DFT results

DFT-r2SCAN run on GaNi9Y2 (space group Cmmm, No. 65) finished: average QTAIM charge of Y = 1.72 e, average QTAIM charge of Ni = -0.39 e, average QTAIM charge of Ga = 0.07 e
DFT-r2SCAN run on Co10BaAs6 (space group Pnma, No. 62) finished: As 4p orbital occupancy per atom = 3.9, barycentre of the filled part of the As 4p band referenced to the Fermi energy = -4.60 eV
DFT-r2SCAN run on NbInO3 (space group R-3, No. 148) finished: mean atoms-in-molecules (AIM) basin volume for In = 31.9 Å3, mean atoms-in-molecules (AIM) basin volume for Nb = 9.2 Å3, mean atoms-in-molecules (AIM) basin volume for O = 15.2 Å3
DFT-r2SCAN run on Ca2CuSi2 (space group C2/m) finished: L* = 72, CIELAB red-green coordinate a* = 0.00, CIELAB b* (+ yellow, − blue) = -3, chroma in the CIE L*a*b* colour space = 3
r2SCAN+rVV10 run on C13H13N5O6 (space group P-1, No. 2) finished: mean atoms-in-molecules (AIM) basin volume for C = 9.5 Å3, mean atoms-in-molecules (AIM) basin volume for H = 5.0 Å3, mean atoms-in-molecules (AIM) basin volume for O = 16.3 Å3, mean atoms-in-molecules (AIM) basin volume for N = 10.4 Å3
DFT-HSE06 run on Mo3WTe2Se4S2 (space group P3m1, No. 156) finished: calculated fundamental gap including spin–orbit effects = 0.00 eV
DFT-r2SCAN run on PtNb2Zr2 (space group I4/mmm, No. 139) finished: mean atoms-in-molecules (AIM) basin volume for Zr = 15.2 Å3, mean atoms-in-molecules (AIM) basin volume for Nb = 19.9 Å3, mean atoms-in-molecules (AIM) basin volume for Pt = 25.0 Å3
DFT-r2SCAN run on TiZn2O4 (space group C2/m, No. 12) finished: mean atoms-in-molecules (AIM) basin volume for Zn = 10.4 Å3, mean atoms-in-molecules (AIM) basin volume for Ti = 7.0 Å3, mean atoms-in-molecules (AIM) basin volume for O = 12.7 Å3